Calculated properties

Nb$_{3}$MoSe$_{2}$Te$_{6}$ in P3m1, no. 156, -1.5% uniaxial strain along [1-100], other dimensions held by r2SCAN+rVV10 => nearest-neighbor distance averaged over all atoms 2.721 Å, shortest Te–neighbor distance in the first coordination shell 2.716 Å, longest center-to-vertex distance in the Te coordination polyhedron 2.787 Å
ZrTi2WC4 in C2/m by DFT-r2SCAN => ρ$_{calc}$ 8.025 g/cc, nearest-neighbor distance averaged over all atoms 2.175 Å, a-axis lattice constant 10.35 Å, unit-cell parameter b 3.132 Å, cell parameter along the c axis 5.435 Å, β (conventional cell) 100.3 °
RhPt$_{2}$Cu$_{4}$Ni in I4/mmm, no. 139 by r2SCAN+SOC => atomic volume 12.7 A^3/atom
Hg$_{5}$Zn$_{2}$Se$_{3}$Te$_{4}$ in R3m, no. 160 by PET-OMAD-S (machine-learned potential) => c$_{44}$ 12.72 GPa, VRH Poisson's ratio 0.358, aggregate compressional wave velocity V$_{P}$ 2.975 km s⁻¹, polycrystalline shear wave velocity 1.400 km s⁻¹, Debye characteristic temperature from elastic data 150.7 K
monoclinic ordered Bi2Se0.5S0.5Te2 in No. 6 by PET-OMAD-S+D3(BJ) (machine-learned potential) (remark: without LO-TO splitting) => maximum zone-center phonon frequency (no LO-TO splitting) 213 cm-1
RbSr$_{2}$BiO$_{5}$ in Immm, no. 71 by DFT-HSE06 => calculated lowest direct band-gap energy E$_{dir}$ 2.971 eV
C$_{9}$H$_{6}$FeO$_{8}$ in P$\bar{1}$, no. 2, at 1.5 GPa by HSE06+D3(BJ) (remark: without LO-TO splitting) => maximum zone-center phonon frequency (no LO-TO splitting) 3232 cm-1
ScAgNiGa in P6$_{3}$mc, no. 186 by DFT-r2SCAN => ρ$_{calc}$ 7.142 g/cc, nearest-neighbor distance averaged over all atoms 2.596 Å, a-axis lattice constant 4.214 Å, cell parameter along the c axis 8.506 Å, average distance from the Ag site to its 11 nearest neighbors 2.785 Å